Calculated properties

Compound, Functional, Remark, Result
trigonal MgBr2(0001) deposited on hexagonal ScAl3C3(0001), r2SCAN+rVV10 with HSE06 band edges, -, VBO (MgBr2 relative to ScAl3C3) -5.61 eV; CBO (MgBr2 relative to ScAl3C3) -0.877 eV
tetragonal SnF4(001) deposited on cubic SrF2(111), r2SCAN+rVV10 with HSE06 band edges, -, VBO (SnF4 relative to SrF2) -2.91 eV; CBO (SnF4 relative to SrF2) -6.43 eV
"M'-GdTaO4(001) deposited on rhombohedral SnSb2Te4(0001), fit 2", r2SCAN+rVV10 with HSE06 band edges, 4f levels left out, VBO (GdTaO4 relative to SnSb2Te4) -3.30 eV; CBO (GdTaO4 relative to SnSb2Te4) 2.09 eV
"Fd-3m Si(110) on P2/c GdTaO4(010), fit 2", r2SCAN+rVV10 with HSE06 band edges, 4f levels left out, VBO (Si relative to GdTaO4) 4.29 eV; CBO (Si relative to GdTaO4) -0.194 eV